According to r2SCAN on r2SCAN+rVV10 geometries, a C atom (in C6H18N3Zr; bonded to 3 H and N; one of 6 alike) of reacted Zr(NMe2)4 (split into C6H18FN3Zr (with F from the slab, on O and Si) and C2H6N (on Si)) on (101) facet of SiO$_2$ in the α-cristobalite phase capped with 4.9 F per nm² (surface coverage 0.61 nm⁻²) (remark: other products may be lower) has a Bader charge of C (ground state) of 0.30 e, a Bader charge of C (with the core hole, counting its charge) of -0.77 e, an adsorbate's gain of Bader electrons with the core hole (which overstates the charge transfer) of 0.12 and a range of the initial-state C 1s shifts over the like atoms (highest less lowest) of 0.66 eV.

At the r2SCAN on r2SCAN+rVV10 geometries level, a C atom (bonded to 3 H and N; one of 2 alike) of intact adsorbed SiMe3(NMe2) on bare m-HfO$_2$(001) surface (surface coverage 0.95 nm⁻²) (remark: the surface is metastable, as it has a lower form; a bond of the surface opens) shows a Bader charge of C (ground state) of 0.24 e, a Bader charge of C (with the core hole, counting its charge) of -0.83 e, an adsorbate's gain of Bader electrons with the core hole (which overstates the charge transfer) of 0.13 and a range of the initial-state C 1s shifts over the like atoms (highest less lowest) of 0.06 eV.

At the DFT-r2SCAN level, the C$_{Si}$-Al$_{Si}$ associate in 4H-silicon carbide (4H structure, charge state -1, at the silicon site coordinated by 4 carbon atoms at 1.88 to 1.89 Å) shows a Bader charge of C (one atom 3.4 Å from the defect's centre) of -2.78 e, a Bader charge of Si (mean over 2 atoms 3.5 Å from the defect's centre) of 2.73 e, a Bader charge of Si (mean over 2 atoms 4.0 Å from the defect's centre) of 2.71 e, a Bader charge of Si (mean over 2 atoms 4.1 Å from the defect's centre) of 2.74 e and a Bader charge of Si (one atom 4.5 Å from the defect's centre) of 2.71 e.

According to r2SCAN on r2SCAN+rVV10 geometries, a C atom (in C8H24N4Ta; bonded to 3 H and N; one of 8 alike) of reacted Ta(NMe2)5 (split into C8H24N4Ta (on Ge) and C2H6N (on Ge)) on bare Ge(100) in the p(2×2) buckled-dimer reconstruction (surface coverage 0.78 nm⁻²) (remark: other products may be lower) has a Bader charge of C (ground state) of 0.39 e, a Bader charge of C (with the core hole, counting its charge) of -0.76 e, an adsorbate's gain of Bader electrons with the core hole (which overstates the charge transfer) of 0.29 and a range of the initial-state C 1s shifts over the like atoms (highest less lowest) of 0.48 eV.

At the r2SCAN on r2SCAN+rVV10 geometries level, a C atom (in C5HF6O2; bonded to H and 2 C) of reacted hexafluoroacetylacetone (enol) (split into C5HF6O2 (on Zn) and H (on O)) on fluorinated wurtzite ZnO(10-10) (F coverage 11.9 nm⁻²) (surface coverage 0.75 nm⁻²) (remark: the surface is metastable, as it has a lower form; other products may be lower) shows a Bader charge of C (ground state) of -0.03 e, a Bader charge of C (with the core hole, counting its charge) of -1.26 e and an adsorbate's gain of Bader electrons with the core hole (which overstates the charge transfer) of 0.19.

At the r2SCAN on r2SCAN+rVV10 geometries level, a C atom (bonded to O and 2 C) of intact adsorbed acetylacetone (enol) on bare β-Ga2O3(010) (coverage 0.73 per nm²) (remark: the surface is metastable, as it has a lower form; at best metastable, as a reacted form is lower; a bond of the surface opens; less sure, as electrons probably drifted into a level that the hole pulls down) shows a Bader charge of C (with the core hole, counting its charge) of -0.32 e and an adsorbate's gain of Bader electrons with the core hole (which overstates the charge transfer) of 0.37.

According to r2SCAN on r2SCAN+rVV10 geometries, a C atom (bonded to 3 H and C; C-C 1.55 Å) of intact adsorbed ZnEt2 on AlN(0001), with three F for every four top Al atoms (coverage 1.00 per nm²) (remark: the slab has an unscreened polarization field; at best metastable, as a reacted form is lower; a bond of the surface opens) has a Bader charge of C (ground state) of -0.16 e, a Bader charge of C (with the core hole, counting its charge) of -1.19 e and an adsorbate's gain of Bader electrons with the core hole (which overstates the charge transfer) of 0.17.